| Formula | Symmetry | Functional | Nearest-neighbour C–H distance [Å] | Nearest-neighbour O–N distance [Å] | Nearest-neighbour C–N distance [Å] | Nearest-neighbour spacing d(C–C) [Å] | Nearest-neighbour N–S distance [Å] | Nearest-neighbour C–S distance [Å] |
|---|---|---|---|---|---|---|---|---|
| triclinic C₁₂H₅N₅O₂S₆ | P1̄ | r²SCAN+rVV10 | 1.08 | 1.23 | 1.33 | 1.34 | 1.61 | 1.72 |